| Crystal | Symmetry | System | Theory | V/N [Å³ per atom] |
|---|---|---|---|---|
| NiPb3P4 | I-42m | at 4 GPa | DFT-PBE | 24.5 |